3C-SiC in F-43m, Rh on Si's site, 3C polytype, charge 0, spin 1/2, about C3v symmetry, nucleus: C with 4 Si at 1.89 Å, 5.68 Å from the atom with the most spin by HSE06 → ¹³C hyperfine A-tensor eigenvalue closest to zero 4.65 MHz, A(¹³C) principal value (second largest in magnitude) 4.65 MHz, ¹³C hyperfine tensor eigenvalue with the largest absolute value 4.92 MHz, core-polarization contribution to the ¹³C isotropic hyperfine coupling constant 0.11 MHz